Calculated properties

DFT-PBE run on monoclinic Ga₃Al₂As₂Sb₃ [Cm, monoclinic], neutral Sb-on-Al antisite (next to 4 Sb), 30-atom host supercell (remark: doubtful) finished: total spin magnetic moment of the cell = 0.229 Bohr magnetons, largest single-site spin moment (m_max) = 0.072 Bohr magnetons
EAM (force field) run on trigonal AuCu₂ (11-20) surface [P-3m1, trigonal], film thickness 7.0 Å finished: surface energy per unit area = 1.61 J m⁻²
DFT (LDA) run on monoclinic B₂PN [Cm, monoclinic] (remark: doubtful: it includes the strain energy of another functional's geometry) finished: energy relative to the composition-weighted average of BN and BP in their P63mc forms = 396.8 meV/atom
PW91 run on L10 FeNi [P4/mmm], (110) surface, 5.2 Å film finished: magnetic moment = 1.74 Bohr magnetons per atom
DFT-PBEsol run on Pd2AuSn2 [P3m1], (11-20) surface, 6.7 Å film (remark: doubtful) finished: density of states N(E) averaged over approximately EF ± 0.2 eV = 0.423 states/eV per atom
DFT-PBE run on orthorhombic CoPt₂Si₆ [Immm, orthorhombic] finished: formation energy from the elements = -0.41 eV atom⁻¹
revTPSS run on Pt4SeS7 [P3m1] finished: calculated minimum direct energy gap = 0.822 eV
rigid-ion Morse (force field) run on monoclinic SnSi₃O₈ [C2/m, monoclinic] finished: average volume per atom = 9.2 Å³ per atom
r²SCAN+rVV10 run on trigonal GeSi₅ (11-20) surface [P3m1, trigonal], 5.9-Å-thick slab passivated with hydrogen finished: ionisation energy = 4.94 eV
DFT-PBEsol run on rhombohedral RuCuAl₄ [R-3m, rhombohedral], neutral Ru-on-Cu antisite, 24-atom host supercell finished: avg. 1NN radial relaxation around the defect (+ outward, − inward) = -0.009 Å, largest displacement magnitude among host-lattice atoms = 0.035 Å
DFT-PBE run on In2GaAsSb2 [Imm2] (remark: doubtful) finished: Voigt–Reuss–Hill shear modulus = 23.38 GPa, E_Hill = 59.18 GPa, polycrystalline Poisson's ratio ν (Hill average) = 0.265, theoretical Vickers hardness (Hv, empirical model) = 3.531 GPa, aggregate compressional wave velocity VP = 3.697 km/s, shear sound speed (polycrystalline) = 2.089 km/s
DFT-PBE run on orthorhombic Zr₃Hf₃N₈ [Imm2, orthorhombic], neutral vacancy on the Hf sublattice (6-fold site), 28-atom host supercell (remark: doubtful: the moment doesn't fit the electron count, so bands are partly filled on this k-mesh) finished: calculated widest gap in the density of states around EF = 0.839 eV, calculated E_LUMO − E_HOMO = 0.000 eV